Simulation summary

[HSEsol] Zn₂MgO₃(112̄0) slab [P3m1, #156], t_film = 9.8 Å: conduction band minimum below the vacuum level = 3.62 eV
[PBEsol] L12 MnNi₃(1 1 1) slab [Pm3̄m, #221], t_film = 8.1 Å: surface energy per unit area = 2.41 J/m^2
[PBEsol] GeS, sheet (remark: doubtful): unit-cell parameter b = 3.984 angstrom
[SevenNet-l3i5+D3(BJ) (machine-learned potential)] ordered SnS₀.₅Se₁.₅ [P3m1, #156], substitutional Sb on the Sn site (next to 6 Se), 1/8 substitution: ΔE_sub = 0.61 eV
[PET-OMat-S (machine-learned potential)] Sn₄PbSe₅(1 1 0) slab [I4/mmm, #139], t_film = 6.0 Å: surface energy per unit area = 0.06 J/m^2
[LDA] FeNiSi4 [R-3m]: density of electronic states g(E) within roughly 0.2 eV on either side of the Fermi level = 0.399 states/eV per atom, Hill shear modulus = 73.69 GPa, E_VRH = 196.0 GPa, elastic stiffness constant C11 = 300.7 GPa, elastic stiffness constant C12 = 140.8 GPa, elastic stiffness constant C13 = 131.1 GPa
[r2SCAN] NiAs-type CuSn: density of electronic states g(E) within roughly 0.2 eV on either side of the Fermi level = 0.316 states/eV per atom, average band velocity magnitude at E_F = 11.95 10⁵ m/s
[PBE] B2 AlNi(1 1 0) slab, t_film = 10.2 Å: average nearest-neighbor distance = 2.468 angstrom, slab thickness d between the centres of the outermost atoms = 8.347 angstrom, closest atom–atom distance = 2.422 angstrom